Computed values

Compound  Space group  Theory  Result
AsSeCl  P2$_1$/c  r²SCAN+rVV10  average net Bader charge per As atom 0.82 e; average net Bader charge per Se atom -0.30 e; average net Bader charge per Cl atom -0.51 e
NaMnC$_3$N$_3$  R-3  r²SCAN  average net Bader charge per Na atom 0.90 e; average net Bader charge per Mn atom 1.44 e; average net Bader charge per C atom 0.80 e; average net Bader charge per N atom -1.58 e
Sn(NH3)2F4  P21/c  r²SCAN+rVV10  average net Bader charge per Sn atom 2.68 e; average net Bader charge per N atom -1.24 e; average net Bader charge per H atom 0.48 e; average net Bader charge per F atom -0.78 e
Fe$_4$Cu$_2$CaBa$_4$F$_{28}$  C2  r²SCAN+U  average net Bader charge per Ba atom 1.77 e; average net Bader charge per Ca atom 1.71 e; average net Bader charge per Cu atom 1.68 e; average net Bader charge per Fe atom 2.13 e; average net Bader charge per F atom -0.74 e
TiP-type HfP  P63/mmc  r²SCAN  average net Bader charge per Hf atom 1.76 e; average net Bader charge per P atom -1.76 e
BaZnIn4  Cmcm  r²SCAN  average net Bader charge per Ba atom 1.16 e; average net Bader charge per Zn atom -0.29 e; average net Bader charge per In atom -0.22 e
Y6Ir2AuTe3  #12  r²SCAN+rVV10  average net Bader charge per Y atom 1.73 e; average net Bader charge per Ir atom -2.34 e; average net Bader charge per Au atom -1.56 e; average net Bader charge per Te atom -1.37 e
Ni$_2$Y$_2$Si$_2$C  C2/m  r²SCAN  average net Bader charge per Y atom 1.71 e; average net Bader charge per Ni atom -0.40 e; average net Bader charge per Si atom -0.59 e; average net Bader charge per C atom -1.44 e
intermetallic Y$_3$ZrCo$_8$  R3m  r²SCAN  average net Bader charge per Y atom 1.45 e; average net Bader charge per Zr atom 1.36 e; average net Bader charge per Co atom -0.71 e
C$_7$H$_5$MgNO$_5$  P2$_1$/c  r²SCAN+rVV10  average net Bader charge per N atom -1.36 e; average net Bader charge per H atom 0.31 e; average net Bader charge per Mg atom 1.78 e; average net Bader charge per C atom 0.66 e; average net Bader charge per O atom -1.32 e
intermetallic Co$_2$IrPd  P4/mmm  r²SCAN  average net Bader charge per Co atom 0.47 e; average net Bader charge per Ir atom -0.55 e; average net Bader charge per Pd atom -0.40 e
intermetallic Zr$_2$Au$_3$Al  Fmmm  r²SCAN  average net Bader charge per Zr atom 1.45 e; average net Bader charge per Au atom -1.42 e; average net Bader charge per Al atom 1.37 e